Calculated properties

the reaction MoCl5* → MoCl4* + Cl* on Mo(110) precovered with 8.0 Cl per nm², 1.12 nm² cell
functional: r²SCAN+rVV10//rev-vdW-DF2
remark: the same calculation in rev-vdW-DF2 missed its lab check on clean surfaces' barriers; the barrier may be too high, as the path starts above the reactants' lowest state; the layer rearranges into a higher form than its reference, and a lower one may exist; the barrier may be too low, as DFT didn't follow the whole path; the clean surface's value is doubtful; it binds differently on the clean surface
change in transition-state energy from the clean surface, with both energies relative to the gas: 5.75 eV

the reaction Ru(acac)2(CO)2* → Ru(acac)(CO)2* + acac* on Ru(0001) precovered with 7.5 H per nm², 1.59 nm² cell, acac: acetylacetonate
functional: r²SCAN+rVV10//rev-vdW-DF2
remark: the same calculation in rev-vdW-DF2 missed its lab check on clean surfaces' barriers; the saddle is mainly another motion than the bond's breaking; the clean surface's value is doubtful
change in transition-state energy from the clean surface, with both energies relative to the gas: 0.50 eV